Calculated properties

51R-CSi, +1.5% biaxial strain in the (0001) plane by MACE-MPA-0 (machine-learned potential) → energy relative to the unstrained cell 8.358 meV/atom, mean in-plane stress, positive in tension 8.259 GPa
F12PtRb4Ti in #164 by PBEsol → formation energy -2.71 eV/atom
C3NbTaTi in #164, at 2 GPa by PBEsol → lattice constant a 3.108 Å, lattice constant c 15.18 Å, density 9.359 g/cm³, mean distance to the nearest neighbour 2.186 Å, shortest distance from Ti to its first shell of neighbours 2.162 Å, longest distance from Ti to its first shell of neighbours 2.184 Å
InN4Sc3 in #47, +3% shear strain between [100] and [010] by PBEsol0 → computed smallest direct gap 2.388 eV
MoN2W in #25 by PBE → lattice constant a 2.868 Å, lattice constant b 2.877 Å, lattice constant c 4.980 Å, density 12.44 g/cm³, mean distance to the nearest neighbour 2.176 Å, shortest distance from N to its first shell of neighbours 2.158 Å
SiSn in P-6m2 by RPBE → density of states within about 0.2 eV of the Fermi level 0.291 states/eV per atom
Al2BiO6Ru in #146 by PBE → formation energy -1.80 eV/atom
AuCuSn8 in #21 by PBEsol → density of states within about 0.2 eV of the Fermi level 0.457 states/eV per atom
Ag2GeIn2S6 in #9 by PBEsol → shortest distance from Ge to its first shell of neighbours 2.204 Å, longest distance from Ge to its first shell of neighbours 2.220 Å
NaSb2 in #227 by r2SCAN → density 4.894 g/cm³, mean distance to the nearest neighbour 3.357 Å, lattice constant a 8.977 Å, mean distance from the Sb site to its 6 nearest neighbours 3.174 Å
PtS4Sn in #156 by GLLB-SC → hole mass (harmonic mean over directions) 1.269 m_e
O6ReW in #123, at 5 GPa by vdW-DF-cx → volume 13.3 Å³/atom